Relaxed structures from a DFT study of Si on Ga's site at the Sb core of the 90° Shockley partial in GaSb (F-43m)

They can include metastable forms and reference structures, such as a clean host or a free molecule. Learned potentials proposed many of the starting structures, and made any amorphous part.

The defect in the dipole's cell (Ga287Sb288Si, charge -1), relaxed in r2SCAN:
576
Lattice="21.2393 -21.3152 0.0118 23.7565 21.3152 -0.032 0 0 17.3492" pbc="T T T"
Sb 22.119 -18.211 0.029
Ga 24.594 -17.315 0.022
Sb 16.962 -14.661 0.026
Sb 24.484 -14.66 0.015
Ga 19.472 -13.764 0.025
Ga 26.949 -13.73 0.005
Sb 11.882 -11.109 0.029
Sb 19.439 -11.098 0.017
Sb 26.907 -11.093 -0.001
Ga 14.404 -10.201 0.002
Ga 21.948 -10.213 0.01
Sb 21.981 -7.551 0.008
Ga 31.881 -6.752 0
Ga 24.488 -6.657 0
Ga 9.305 -6.624 0.023
Ga 16.982 -6.649 0.004
Sb 31.905 -4.126 -0.01
Sb 9.213 -3.959 0.026
Sb 17.104 -3.988 -0.003
Sb 24.608 -3.996 -0.002
Sb 39.156 -4.047 0.031
Ga 4.15 -3.103 0.025
Ga 19.655 -3.109 0
Sb 20.011 -0.461 0
Sb 41.311 -0.453 0.026
Ga 1.248 0.449 0.05
Sb 38.322 3.014 0.042
Sb 22.854 3.105 -0.006
Sb 15.518 3.234 -0.001
Ga 33.07 3.901 0.044
Ga 25.382 4.006 -0.008
Ga 40.815 3.987 0.016
Ga 17.996 4.055 -0.002
Sb 33.096 6.596 0.014
Sb 18.066 6.688 -0.002
Sb 25.501 6.665 -0.005
Ga 28.026 7.544 -0.001
Ga 35.631 7.505 0.008
Ga 20.549 7.569 -0.008
Sb 20.572 10.217 -0.005
Sb 28.064 10.209 -0.002
Ga 15.606 11.04 0.009
Ga 23.061 11.109 -0.008
Ga 30.583 11.093 0.012
Sb 15.569 13.675 0.033
Sb 23.024 13.764 -0.009
Sb 30.556 13.764 0
Ga 18.023 14.599 0.014
Ga 25.517 14.657 -0.007
Sb 25.41 17.313 -0.01
Ga 20.385 18.216 0.025
Ga 34.362 -3.248 0.068
Sb 3.787 -0.447 0.11
Ga 38.763 0.343 0.095
Ga 8.606 0.427 0.084
Ga 14.947 0.675 0.343
Sb 34.813 -0.715 0.411
Ga 12.66 0.663 1.344
Sb 13.227 -3.864 2.007
Sb 11.879 3.154 2.026
Sb 30.633 -11.091 2.138
Ga 13.173 -6.553 2.1
Ga 15.857 -3.048 2.144
Sb 31.067 -0.495 2.108
Ga 26.275 0.456 2.102
Sb 26.636 3.104 2.15
Ga 7.034 4.056 2.127
Ga 14.289 4.147 2.132
Ga 9.421 7.596 2.096
Sb 18.387 -18.201 2.201
Ga 20.873 -17.299 2.198
Sb 20.752 -14.646 2.188
Sb 28.194 -14.62 2.155
Ga 15.654 -13.808 2.196
Ga 23.243 -13.76 2.181
Sb 15.65 -11.116 2.181
Sb 23.198 -11.104 2.175
Ga 33.135 -10.272 2.152
Ga 10.624 -10.169 2.199
Ga 18.173 -10.213 2.188
Ga 25.687 -10.205 2.172
Sb 25.709 -7.554 2.168
Sb 33.122 -7.644 2.151
Sb 10.635 -7.47 2.187
Sb 18.21 -7.539 2.191
Ga 35.604 -6.787 2.235
Ga 20.738 -6.66 2.179
Ga 28.202 -6.674 2.155
Sb 5.456 -3.969 2.204
Sb 20.864 -3.996 2.184
Sb 28.298 -4.021 2.157
Ga 30.79 -3.151 2.157
Si 37.976 -3.151 2.189
Ga 23.392 -3.093 2.166
Ga 7.965 -3.022 2.239
Sb 37.458 -0.594 2.231
Sb 16.411 -0.433 2.243
Sb 23.721 -0.443 2.157
Ga 18.901 0.445 2.199
Ga 42.545 0.465 2.17
Sb 34.294 2.977 2.245
Sb 4.599 3.101 2.18
Sb 19.149 3.101 2.169
Ga 36.944 3.831 2.202
Ga 21.644 4.003 2.165
Ga 29.209 3.962 2.154
Sb 36.886 6.547 2.175
Sb 29.296 6.639 2.16
Sb 21.762 6.661 2.162
Sb 14.352 6.757 2.163
Ga 31.844 7.498 2.198
Ga 16.846 7.56 2.168
Ga 24.262 7.561 2.162
Sb 16.852 10.193 2.176
Sb 24.305 10.221 2.164
Sb 31.869 10.195 2.178
Ga 19.328 11.086 2.165
Ga 26.811 11.116 2.165
Sb 19.295 13.735 2.164
Sb 26.788 13.779 2.165
Ga 21.77 14.635 2.163
Ga 29.297 14.682 2.172
Sb 21.661 17.285 2.158
Ga 24.13 18.198 2.157
Sb 23.802 20.855 2.17
Sb 35.577 -4.141 2.266
Ga 5.095 0.458 2.263
Sb 7.684 -0.358 2.423
Ga 33.557 0.392 2.426
Sb 12.669 -0.382 3.875
Ga 12.079 -2.977 4.231
Ga 38.917 0.398 4.215
Ga 10.674 4.107 4.225
Sb 10.657 6.736 4.249
Sb 24.484 -14.656 4.35
Ga 26.961 -13.765 4.339
Sb 19.449 -11.102 4.349
Sb 26.911 -11.119 4.334
Ga 14.392 -10.165 4.337
Ga 21.955 -10.216 4.344
Ga 29.392 -10.245 4.313
Sb 21.988 -7.557 4.341
Sb 29.387 -7.613 4.32
Sb 14.409 -7.47 4.309
Ga 31.885 -6.827 4.317
Ga 24.489 -6.656 4.335
Sb 31.915 -4.212 4.29
Sb 24.608 -4 4.33
Sb 39.198 -4.039 4.321
Ga 19.617 -3.087 4.348
Ga 27.113 -3.107 4.323
Sb 27.388 -0.455 4.309
Ga 29.884 0.43 4.26
Sb 38.348 3.038 4.345
Sb 15.437 3.099 4.275
Sb 22.866 3.107 4.331
Sb 30.436 3.053 4.346
Sb 8.208 3.227 4.331
Ga 17.923 3.982 4.331
Ga 25.395 4.007 4.319
Ga 40.839 3.995 4.331
Sb 18.036 6.637 4.334
Sb 25.515 6.672 4.325
Ga 20.523 7.536 4.331
Ga 35.63 7.498 4.343
Ga 13.13 7.601 4.331
Ga 28.04 7.562 4.322
Sb 13.119 10.224 4.332
Sb 20.559 10.19 4.33
Sb 28.088 10.236 4.328
Ga 15.617 11.04 4.349
Ga 23.047 11.093 4.333
Ga 30.612 11.143 4.336
Sb 23.013 13.749 4.335
Sb 30.62 13.832 4.333
Ga 18.043 14.606 4.321
Ga 25.504 14.643 4.332
Sb 25.387 17.298 4.332
Ga 20.432 18.219 4.312
Sb 22.129 -18.205 4.367
Ga 24.604 -17.307 4.362
Sb 16.979 -14.659 4.358
Ga 19.484 -13.763 4.356
Sb 11.881 -11.114 4.362
Ga 16.955 -6.611 4.357
Ga 9.389 -6.502 4.364
Sb 17.043 -3.938 4.365
Sb 9.413 -3.791 4.367
Ga 4.116 -3.115 4.362
Sb 3.77 -0.456 4.365
Sb 19.979 -0.44 4.423
Sb 41.433 -0.448 4.369
Ga 15.154 0.426 4.392
Ga 1.262 0.458 4.352
Ga 22.524 0.456 4.357
Ga 33.067 3.868 4.424
Sb 33.096 6.573 4.391
Sb 15.595 13.67 4.378
Ga 34.339 -3.266 4.469
Ga 8.796 0.66 4.698
Sb 33.913 -0.672 4.896
Ga 11.077 0.651 5.7
Sb 31.25 -0.634 6.248
Ga 30.78 -3.223 6.439
Sb 37.775 -0.454 6.43
Sb 11.821 3.141 6.373
Ga 9.43 7.577 6.438
Sb 18.376 -18.203 6.543
Ga 20.866 -17.305 6.539
Sb 20.749 -14.648 6.529
Sb 28.191 -14.612 6.523
Ga 23.243 -13.764 6.522
Ga 15.705 -13.749 6.52
Sb 15.675 -11.077 6.502
Sb 23.196 -11.107 6.515
Sb 30.633 -11.101 6.48
Ga 10.623 -10.172 6.528
Ga 18.195 -10.2 6.514
Ga 25.685 -10.212 6.501
Ga 33.119 -10.243 6.511
Sb 25.706 -7.562 6.502
Sb 33.111 -7.617 6.512
Sb 10.633 -7.475 6.53
Sb 18.228 -7.537 6.507
Ga 20.751 -6.658 6.507
Ga 28.2 -6.693 6.491
Ga 13.168 -6.556 6.499
Sb 28.287 -4.05 6.486
Sb 5.428 -4.003 6.521
Sb 20.875 -4.001 6.501
Sb 13.215 -3.864 6.487
Ga 7.924 -3.051 6.516
Ga 23.4 -3.099 6.499
Ga 37.955 -3.112 6.504
Sb 23.737 -0.45 6.51
Ga 26.241 0.479 6.485
Ga 42.62 0.474 6.527
Sb 4.597 3.113 6.523
Sb 19.124 3.091 6.504
Sb 26.617 3.121 6.497
Ga 14.306 4.005 6.461
Ga 21.634 3.991 6.496
Ga 29.174 4.003 6.485
Ga 37.058 3.972 6.52
Ga 7.043 4.067 6.527
Sb 36.955 6.645 6.509
Sb 14.331 6.654 6.479
Sb 21.755 6.653 6.5
Sb 29.28 6.668 6.499
Ga 16.817 7.528 6.5
Ga 24.26 7.547 6.495
Ga 31.822 7.536 6.524
Sb 16.842 10.17 6.515
Sb 24.299 10.208 6.5
Sb 31.86 10.22 6.511
Ga 19.319 11.079 6.492
Ga 26.806 11.096 6.499
Sb 19.292 13.732 6.49
Sb 26.775 13.758 6.5
Ga 21.767 14.643 6.503
Ga 29.28 14.653 6.496
Sb 21.647 17.295 6.496
Ga 24.125 18.206 6.502
Sb 23.891 20.873 6.534
Ga 35.598 -6.789 6.556
Sb 35.577 -4.162 6.595
Ga 15.808 -3.007 6.558
Sb 7.343 -0.435 6.621
Ga 18.67 0.45 6.583
Ga 4.864 0.451 6.575
Sb 34.531 3.049 6.596
Sb 16.068 -0.347 6.741
Ga 35.313 0.481 6.817
Sb 11.074 -0.413 8.208
Ga 30.106 0.439 8.494
Ga 29.413 -10.204 8.649
Sb 14.444 -7.519 8.645
Sb 39.208 -4.084 8.642
Ga 27.126 -3.094 8.648
Ga 11.71 -3.006 8.559
Sb 27.523 -0.452 8.585
Ga 38.912 0.426 8.614
Sb 30.472 3.082 8.621
Ga 10.687 4.086 8.561
Sb 10.648 6.713 8.606
Ga 13.132 7.557 8.642
Sb 13.124 10.184 8.647
Sb 22.13 -18.206 8.712
Ga 24.602 -17.307 8.702
Sb 24.494 -14.65 8.691
Sb 16.975 -14.64 8.698
Ga 19.485 -13.752 8.698
Ga 26.958 -13.716 8.68
Sb 11.882 -11.101 8.701
Sb 19.445 -11.089 8.69
Sb 26.922 -11.075 8.673
Ga 14.405 -10.198 8.675
Ga 21.954 -10.206 8.683
Sb 29.429 -7.56 8.66
Sb 21.984 -7.546 8.682
Ga 24.492 -6.654 8.672
Ga 31.92 -6.693 8.675
Ga 9.303 -6.622 8.699
Ga 16.981 -6.648 8.679
Sb 9.211 -3.958 8.703
Sb 17.103 -3.986 8.671
Sb 24.614 -3.994 8.667
Sb 31.966 -4.045 8.659
Ga 4.146 -3.106 8.707
Ga 19.653 -3.108 8.675
Sb 20.008 -0.46 8.676
Sb 41.407 -0.459 8.673
Ga 22.52 0.46 8.66
Sb 8.269 3.106 8.666
Sb 22.853 3.108 8.67
Sb 38.354 3.058 8.694
Sb 15.518 3.233 8.672
Ga 33.08 3.901 8.706
Ga 25.38 4.01 8.666
Ga 40.849 4.015 8.686
Ga 17.995 4.057 8.671
Sb 33.098 6.598 8.68
Sb 18.066 6.69 8.671
Sb 25.499 6.669 8.671
Ga 28.024 7.545 8.674
Ga 35.63 7.516 8.67
Ga 20.546 7.577 8.666
Sb 20.567 10.227 8.67
Sb 28.062 10.21 8.675
Ga 15.609 11.045 8.683
Ga 23.059 11.11 8.669
Ga 30.58 11.096 8.683
Sb 15.585 13.679 8.713
Sb 23.022 13.765 8.674
Sb 30.554 13.766 8.675
Ga 18.049 14.592 8.658
Ga 25.515 14.656 8.673
Sb 25.403 17.311 8.672
Ga 20.406 18.193 8.671
Ga 34.467 -3.256 8.807
Sb 3.814 -0.448 8.81
Ga 8.603 0.427 8.763
Ga 1.29 0.457 8.769
Ga 14.947 0.674 9.018
Sb 35.006 -0.676 9.247
Ga 12.66 0.662 10.018
Sb 37.587 -0.64 10.636
Sb 13.228 -3.863 10.682
Sb 11.879 3.153 10.7
Sb 28.191 -14.623 10.831
Sb 23.201 -11.101 10.848
Sb 30.625 -11.099 10.813
Ga 33.123 -10.286 10.824
Ga 25.69 -10.201 10.845
Sb 33.109 -7.662 10.823
Sb 25.715 -7.55 10.839
Ga 28.208 -6.666 10.825
Ga 13.174 -6.552 10.775
Sb 28.303 -4.011 10.82
Ga 37.998 -3.25 10.839
Ga 23.394 -3.093 10.835
Ga 30.797 -3.14 10.83
Ga 15.857 -3.047 10.819
Sb 31.075 -0.482 10.751
Sb 23.724 -0.443 10.827
Ga 26.277 0.457 10.77
Sb 19.148 3.104 10.843
Sb 26.637 3.104 10.821
Ga 36.928 3.851 10.846
Ga 21.643 4.009 10.841
Ga 29.213 3.956 10.825
Ga 7.034 4.053 10.805
Ga 14.289 4.147 10.806
Sb 29.297 6.635 10.831
Sb 36.883 6.562 10.837
Sb 21.758 6.669 10.839
Sb 14.353 6.756 10.837
Ga 9.417 7.589 10.77
Ga 16.847 7.561 10.841
Ga 24.26 7.564 10.84
Sb 16.853 10.193 10.849
Sb 24.3 10.224 10.843
Sb 31.868 10.199 10.848
Ga 19.324 11.101 10.843
Ga 26.808 11.116 10.842
Sb 19.281 13.749 10.847
Sb 26.784 13.779 10.846
Ga 21.759 14.642 10.843
Ga 29.295 14.68 10.85
Sb 21.645 17.292 10.843
Ga 24.116 18.196 10.841
Sb 18.389 -18.195 10.878
Ga 20.878 -17.296 10.877
Sb 20.753 -14.643 10.864
Ga 15.655 -13.801 10.866
Ga 23.245 -13.757 10.855
Sb 15.65 -11.111 10.854
Ga 10.624 -10.168 10.873
Ga 18.174 -10.211 10.861
Sb 10.635 -7.469 10.861
Sb 18.211 -7.537 10.865
Ga 35.586 -6.823 10.917
Ga 20.739 -6.659 10.852
Sb 5.451 -3.971 10.886
Sb 20.866 -3.995 10.856
Ga 7.961 -3.024 10.918
Sb 16.412 -0.431 10.918
Ga 18.902 0.447 10.875
Ga 42.519 0.469 10.864
Sb 34.279 3.004 10.926
Sb 4.6 3.098 10.861
Ga 31.842 7.505 10.863
Sb 23.784 20.855 10.864
Sb 35.566 -4.201 10.984
Ga 5.106 0.457 10.959
Sb 7.692 -0.359 11.108
Ga 33.549 0.424 11.134
Sb 12.671 -0.381 12.55
Ga 12.08 -2.976 12.906
Ga 29.907 0.415 12.938
Ga 10.676 4.105 12.899
Sb 10.657 6.732 12.922
Sb 22.126 -18.208 13.046
Ga 24.602 -17.308 13.04
Sb 16.966 -14.659 13.031
Sb 24.479 -14.659 13.026
Ga 19.477 -13.767 13.029
Ga 26.957 -13.769 13.014
Sb 11.883 -11.115 13.035
Sb 19.445 -11.105 13.023
Sb 26.904 -11.123 13.009
Ga 29.385 -10.252 12.988
Ga 14.393 -10.164 13.012
Ga 21.953 -10.218 13.017
Sb 21.987 -7.559 13.013
Sb 29.376 -7.62 12.994
Sb 14.41 -7.469 12.983
Ga 31.873 -6.841 12.989
Ga 24.489 -6.657 13.006
Ga 16.956 -6.611 13.032
Ga 9.39 -6.504 13.04
Sb 31.875 -4.227 12.975
Sb 24.608 -4.001 12.999
Sb 17.046 -3.937 13.04
Sb 9.415 -3.794 13.042
Ga 4.106 -3.117 13.043
Ga 19.62 -3.086 13.022
Ga 27.113 -3.104 12.989
Sb 3.753 -0.458 13.049
Sb 27.398 -0.453 12.975
Sb 41.222 -0.463 12.964
Ga 38.64 0.435 12.963
Ga 1.238 0.452 13.043
Ga 22.531 0.455 13.031
Sb 30.434 3.048 13.021
Sb 15.437 3.1 12.951
Sb 22.867 3.107 13.003
Sb 38.31 3.086 13.008
Sb 8.21 3.224 13.006
Ga 17.923 3.984 13.006
Ga 25.397 4.004 12.994
Ga 40.833 3.994 13.003
Sb 18.036 6.639 13.008
Sb 25.516 6.67 12.999
Ga 20.52 7.546 13.009
Ga 35.63 7.496 13.018
Ga 13.129 7.597 13.004
Ga 28.042 7.558 12.996
Sb 13.116 10.218 13.003
Sb 20.551 10.203 13.012
Sb 28.089 10.232 13.002
Ga 15.617 11.029 13.025
Ga 23.041 11.098 13.012
Ga 30.613 11.14 13.01
Sb 23.002 13.755 13.015
Sb 30.622 13.829 13.008
Ga 18.036 14.619 13.024
Ga 25.495 14.645 13.011
Sb 25.372 17.3 13.016
Ga 20.392 18.204 13.006
Sb 39.189 -4.049 13.064
Ga 34.296 -3.293 13.129
Sb 19.984 -0.439 13.097
Ga 15.156 0.427 13.067
Ga 33.048 3.902 13.101
Sb 33.088 6.595 13.06
Sb 15.596 13.653 13.055
Ga 8.805 0.66 13.378
Sb 33.809 -0.699 13.533
Ga 11.083 0.652 14.378
Sb 31.217 -0.67 14.957
Sb 11.825 3.142 15.049
Ga 30.745 -3.26 15.13
Ga 14.308 4.007 15.136
Ga 9.427 7.569 15.111
Sb 18.348 -18.21 15.215
Ga 20.848 -17.316 15.211
Sb 20.734 -14.658 15.204
Sb 28.187 -14.617 15.197
Ga 15.699 -13.754 15.2
Ga 23.231 -13.773 15.197
Sb 15.672 -11.081 15.178
Sb 23.186 -11.115 15.19
Sb 30.626 -11.111 15.153
Ga 33.112 -10.257 15.181
Ga 10.626 -10.177 15.205
Ga 18.193 -10.203 15.19
Ga 25.675 -10.221 15.176
Sb 25.693 -7.571 15.177
Sb 33.094 -7.637 15.185
Sb 10.635 -7.479 15.205
Sb 18.229 -7.539 15.181
Ga 35.579 -6.807 15.217
Ga 20.752 -6.66 15.181
Ga 28.187 -6.706 15.166
Ga 13.17 -6.558 15.174
Sb 28.254 -4.062 15.165
Sb 5.43 -4.006 15.193
Sb 20.878 -4.002 15.175
Sb 13.217 -3.865 15.162
Ga 7.926 -3.052 15.189
Ga 23.405 -3.1 15.172
Ga 37.894 -3.111 15.2
Ga 15.811 -3.007 15.232
Sb 23.748 -0.451 15.184
Sb 37.595 -0.463 15.199
Ga 4.867 0.45 15.245
Ga 42.449 0.447 15.165
Ga 26.258 0.471 15.162
Sb 4.598 3.111 15.196
Sb 19.125 3.091 15.179
Sb 26.619 3.116 15.172
Ga 21.636 3.989 15.169
Ga 29.174 3.999 15.161
Ga 37.031 3.962 15.221
Ga 7.043 4.064 15.201
Sb 36.95 6.638 15.188
Sb 14.331 6.656 15.154
Sb 21.756 6.652 15.172
Sb 29.282 6.664 15.174
Ga 16.818 7.525 15.177
Ga 24.262 7.545 15.169
Ga 31.821 7.538 15.206
Sb 16.841 10.166 15.193
Sb 24.3 10.206 15.172
Sb 31.86 10.22 15.188
Ga 19.313 11.085 15.184
Ga 26.807 11.094 15.172
Sb 19.277 13.741 15.19
Sb 26.775 13.756 15.172
Ga 21.752 14.652 15.182
Ga 29.282 14.65 15.17
Sb 21.623 17.308 15.192
Ga 24.104 18.209 15.187
Sb 23.775 20.869 15.179
Sb 35.53 -4.188 15.261
Sb 7.344 -0.436 15.293
Ga 18.673 0.449 15.257
Sb 34.492 3.08 15.26
Sb 16.07 -0.347 15.416
Ga 35.083 0.486 15.474
Sb 11.076 -0.414 16.883
Ga 11.712 -3.007 17.232
Ga 30.112 0.438 17.199
Ga 10.688 4.087 17.236
Ga 29.395 -10.232 17.322
Sb 29.396 -7.596 17.336
Sb 14.444 -7.522 17.32
Ga 27.12 -3.098 17.335
Sb 27.53 -0.457 17.274
Ga 22.525 0.456 17.333
Sb 8.271 3.106 17.339
Sb 30.466 3.084 17.304
Sb 10.647 6.714 17.28
Ga 13.131 7.557 17.318
Sb 13.12 10.184 17.322
